DFT results

When interstitial H in amorphous In-Zn oxide (In:Zn = 1:1) (mean over 9 sites with 2 In + 1 Zn around the hydroxyl's O, Fermi level at the conduction band minimum, against ½H2) is calculated with HSE06 (remark: a learned potential made the glass; not checked against measurements), the formation energy in charge state +1 is -1.01 eV.
We ran HSE06+rVV10 on r2SCAN+rVV10 geometries on single Pb adatom on a free-standing pristine GaSe monolayer (remark: the same calculation in r2SCAN+rVV10 missed its lab check; the top is a crossing of two electronic states) and found that its transition-state energy for penetration relative to the free atom is 0.87 eV.
When Si(CH3)(CHCH2)* dissociation into SiCH3* and CH2CH* on Cu(111) is calculated with r2SCAN+rVV10//rev-vdW-DF2 (remark: not checked against measurements), the ΔE_r (each adsorbed species calculated separately) is 0.53 eV.
When an individual F atom on the (111) surface of Ag is calculated with r2SCAN+rVV10, the minimum adatom–Ag distance at the TS of the lowest-barrier hop is 2.22 angstrom, the elevation above the unadsorbed surface's outermost atom at the activated state of the easiest hop is 1.60 angstrom, the net atomic charge from Bader analysis at the saddle of the easiest hop is -0.72 e and the size of the adatom's Hirshfeld spin moment at the activated state of the easiest hop is 0.00 μ_B.
We ran LDA on Ce-substituted Pca2₁ ZrO2, 6.25% of cation sites ((111)-oriented film at -2% biaxial strain, single Zr30Ce2O64 special quasirandom structure, lowest unconstrained polarization-switching path found for 32 formula units) (remark: not checked against measurements) and found that its activation barrier for ferroelectric switching is 11.1 meV per formula unit.
We ran rev-vdW-DF2 on TaCp(CO) adsorbed on N-terminated ε-TaN(10-11) and found that its net Bader charge of the adsorbate is -0.18 e, its ΔΦ_ads at an area of 1.12 nm² per adsorbate is -0.47 eV and its highest adsorbate normal-mode frequency (harmonic approximation) is 3155 1/cm.
We ran optB88-vdW//rev-vdW-DF2 on Al(Me-amd)I2 adsorbed on Al-terminated θ-CuAl2(001) (Me-amd: N,N'-dimethylacetamidinate) (remark: the same calculation in rev-vdW-DF2 missed its lab check) and found that its ΔE_ads (negative for stable adsorption) is -2.15 eV and its E_form (ref. Al(s), CH4(g), NH3(g), HI(g), H2(g)) is -1.28 eV.
We ran r2SCAN+rVV10 on the reaction Si-O + HBr → Si-Br + H-O of one molecule with one Si-O bond in vitreous SiO2 (TS structure for a 1.62 Å scissile bond chosen as representative, where the attacked silicon has 4 O ligands and the leaving oxygen binds 2 Si at 128° to the bond) (remark: a learned potential made the glass) and found that its leaving-group distance d(Si–O_lg) at the attacked Si is 1.82 angstrom, its Si···Br separation of the attacked centre and the guest molecule's Br is 2.67 angstrom, its separation between the incoming molecule's Br and the transferred H is 1.91 angstrom and its distance between the leaving-group oxygen and the transferring hydrogen is 1.03 angstrom.
When an O atom (bonded to 2 In and 1 Ga at 1.85 to 2.12 Å) in a-InGaZnO (In:Ga:Zn = 3:2:1) (no defects, quench #2) is calculated with r²SCAN (remark: such values missed their lab check; a learned potential made the glass), the ¹⁷O quadrupolar coupling constant C_Q is 4.28 MHz and the quadrupole asymmetry parameter η is 0.89.
We ran r2SCAN with semicore states on an O atom (bonded to 2 Ga and 2 Zn at 1.87 to 2.36 Å) in amorphous-phase InGaZnO4 (no defects, quench #5) (remark: such values missed their lab check; a learned potential made the glass) and found that its ¹⁷O quadrupolar coupling constant C_Q is -3.54 MHz.
When bilayer ZrSe2 stacked AbC AcB with one layer rotated in plane by 180° (stacking notation starts at the bottom, capitals mark anions) is calculated with optB86b-vdW (remark: not checked against measurements), the electrostatic potential of the top vacuum region relative to the bottom one is 88.5 mV, the interlayer C-mode frequency (rigid-layer approximation) is 13.5 1/cm, the out-of-plane rigid-layer mode frequency is 32.0 1/cm and the electrostatic potential offset Δφ of the upper layer relative to the lower (averaged over atomic positions) is 75.6 mV.
When the gas-phase reaction AuMe3(py) → AuMe3 + pyridine (py: pyridine) is calculated with ωB97M-V//PBE0-D3(BJ) in PySCF (remark: this method missed its lab check), the enthalpy of bond dissociation at 298 K is 120.3 kJ/mol.
We ran r2SCAN+rVV10 with PBEsol's Born charges and ε∞ on a rutile TiO2/HfO2 (110) superlattice (3 and 1 cation planes in turn, stress-free, space group Pm, the ideal rutile cell's axes a ≤ b, single domain at 0 K and fixed strain) (remark: this method missed its lab check; the rutile cell can't hold a distortion that may lower it; the cell is polar, so this may be a frozen ferroelectric's response; undoped rutile TiO2 comes out much too soft) and found that its smallest principal component of the static permittivity tensor is 27.9, its median eigenvalue of the static permittivity tensor ε_s is 82.7 and its ε_static (largest eigenvalue) is 244.
We ran LC-ωPBE-D3(BJ)/SMD//B3LYP-D4 on the aqueous NH2OH + Zr(OH)3(OZr(OH)3) reaction that gives Zr(OH)3(ONH2) + Zr(OH)4 (undissociated solutes at 1 mol L⁻¹ in pure water, no explicit solvent molecules) (remark: checked against only a few measurements) and found that its ΔG at 25 °C is -14.9 kJ/mol.
We ran PBEsol on orthorhombic CuS2 in Pnnm (remark: not checked against measurements) and found that its areal ballistic conductance for transport normal to the (001) plane is 0.602 ×10¹⁵ S/m², its areal ballistic conductance for transport normal to the (100) plane is 0.727 ×10¹⁵ S/m², its areal ballistic conductance for transport normal to the (010) plane is 0.502 ×10¹⁵ S/m², its areal ballistic conductance for transport normal to the (110) plane is 0.682 ×10¹⁵ S/m², its areal ballistic conductance for transport normal to the (101) plane is 0.635 ×10¹⁵ S/m² and its areal ballistic conductance for transport normal to the (011) plane is 0.602 ×10¹⁵ S/m².
When an aluminum monovacancy in wurtzite AlN (spin magnetic moments of 2 and 1 μB in charge states -1 and -2, respectively) is calculated with DD-r2SCAN, the mass-weighted atomic displacement between the relaxed -1 and -2 charge states is 1.24 amu^½ Å and the ΔR_max between charge states -1 and -2 is 0.12 angstrom.
When gaseous PdI2 is calculated with PBE0-D3(BJ), the distance from the central Pd to the ligand I atom is 2.460 angstrom, the central Pd atomic charge from intrinsic atomic orbitals is 0.28 e and the central-atom Pd charge from Bader charge analysis is 0.17 e.
When V_O with NH added, near the amorphous HfO2/amorphous In2O3 interface (in the amorphous HfO2, 1.0 Å away from interface 1) is calculated with r²SCAN (remark: one site in one model; the passivant doesn't stay bonded at the defect; the same calculation in HSE06 missed its lab check), the thermodynamic transition level ε(+1/0) relative to the valence band maximum of amorphous In2O3 is 0.83 eV.
We ran PBEsol on rescaled r2SCAN geometries on a neutral gold vacancy in cubic Au in Fm-3m (remark: not checked against measurements) and found that its E_f is 0.65 eV. When Au (Fm-3m) is measured, the vacancy formation energy is 0.95 eV (monovacancy).
When orthorhombic V3B4 in Immm is calculated with PBEsol (remark: not checked against measurements), the areal ballistic conductance for transport normal to the (111) plane is 0.833 ×10¹⁵ S/m² and the ⟨G/A⟩ in the ballistic limit, averaged over all plane normals is 0.832 ×10¹⁵ S/m².
We ran RPBE//rev-vdW-DF2 on Si2 adsorbed on the Co/Si-terminated CoSi(100) surface (remark: the same calculation in rev-vdW-DF2 missed its lab check) and found that its E_f (vs. SiH4(g), H2(g)) is -0.44 eV.
When N occupying the oxygen site in a-In2O3 (O site, d(O–In) = 2.17, 2.18, 2.29, 2.37 Å in the pristine structure) is calculated with r²SCAN (remark: a learned potential made the glass; not checked against measurements, and a related check on crystals missed; the RPA puts such levels lower in energy; one site in one model; in a larger cell the conduction band may take its electrons), the transition level (1+/1−) below E_c is -0.29 eV.
When MoCl5 adsorbed on a full inhibitor layer of aniline (bound by aniline → C6H6N* + ½ H2; 1.9 per nm²) on clean (0001) facet of Ru (1.57 nm² periodic slab, gas held at 10 Pa) is calculated with transition-state theory on optB88-vdW//r2SCAN+rVV10 (remark: not checked against measurements; the inhibitors move aside, over an unknown barrier; with estimated vibrations), the log10 of the equilibrium fractional coverage by the intact molecule at 400 °C, ignoring reactions is 0.0.
We ran ωB97M-V//ωB97X-D3(BJ) on gaseous RhCp(PF3)⁺ (cation of: (cyclopentadienyl)(trifluorophosphine)rhodium) and found that its ground-state multiplicity is 2.
When interstitial H in amorphous In-Ga-Zn oxide (In:Ga:Zn = 5:1:6) is calculated with DD-PBE0 (remark: a learned potential made the glass; not checked against measurements; in r2SCAN it would probably ionise first at some sites), the standard deviation among sites of the lowest barrier to a single H jump between cations, q = -1 is 0.38 eV.
When a slab model of the monoclinic Hf0.5Zr0.5O2 (100) surface (P21/c, free-standing, 6 cation layers) (Hf planes alternating with Zr planes, HF coverage: 1 per 27 Å² cell on each face) is calculated with r2SCAN+rVV10 (remark: not checked against measurements; sensitive to the arrangement of H; the k-mesh can miss a band edge), the mean electron affinity χ of the two faces, referenced to the bulk conduction band minimum is 4.02 eV.
When 1L-MoS2 after S → 2 O exchange at 11.5 S sites per nm² (1.40 nm² surface cell) is calculated with r2SCAN+rVV10 (remark: a rebuilt layer, which a real surface needn't reach; from a provisional projection), the mean ICOHP per O–Mo bond for added O coordinated to 2 Mo and lying more than 0.6 Å below at least one of them is -5.36 eV and the O–Mo bond order ⟨ICOBI⟩ for added O with 2-fold Mo coordination and at least one bonded Mo more than 0.6 Å above it is 0.75.
We ran r2SCAN with HSE06 band edges + a polaron self-interaction correction on phosphorus at an interstitial site in rutile (TiO2) (remark: a lower state may be missing; an unsure finite-size correction) and found that its zero-phonon line for hole capture in charge state +4 is 3.18 eV, its E_rel (h⁺ capture at q = +4) is 0.71 eV, its avg. phonon energy (h⁺ capture at q = +4) is 83 meV, its lower bound on the Huang–Rhys factor S for hole capture in charge state +4 is 8.6, its classical hole capture barrier from the configuration coordinate diagram (initial charge +4) is 2.16 eV and its emission FWHM at 300 K for hole capture in charge state +4 is 0.59 eV.
We ran PBE0-D3(BJ)//ωB97X-D3(BJ) on the gas-phase dissociative ionization e⁻ + W(NtBu)(NMe2)2 → W(NtBu)(NMe2)⁺ + NMe2 + 2 e⁻ (remark: not checked against measurements; a ground state's spin is unsure) and found that its thermochemical threshold at 0 K is 10.02 eV.
When the reaction Si-C + NH3 → Si-NH2 + H-C of one molecule with one Si-C bond in H-free amorphous silicon oxycarbide with 9 at.% C (Si42C10O64 model) (for one 2.05 Å bond picked to give a low-energy transition state, where C bonded to 4 Si (at 100°, 101° and 113° to the bond) is displaced from Si bonded to 2 O and 2 C) is calculated with transition-state theory on r2SCAN+rVV10 (remark: not checked against measurements; the glass is a bond-switching model; no tunnelling or back reaction), the log10 of the pre-exponential factor in s⁻¹ at 900 °C, including the zero-point contribution is 12.9.
When the aqueous conversion of [Sn(C6H4O2)(H2O)2] (distorted seesaw, singlet, ligand bound by 2 phenolic O) to [Sn(C6H4O2)(H2O)] (trigonal pyramidal, singlet, ligand bound by 2 phenolic O) (balanced by liquid water; ligand, in any protonation state: catecholate) is calculated with LC-ωPBE-D3(BJ)/SMD//B3LYP-D4 with no outer waters (remark: not checked against measurements), the standard free energy change ΔG° at 25 °C is -7.4 kJ/mol.
When the Σ13(431) symmetric tilt grain boundary with a [-111] tilt axis in bcc Nb is calculated with PBEsol (remark: the same calculation in r2SCAN missed its lab check; may depend on the cell's size), the E_GB is 1.123 J m-2.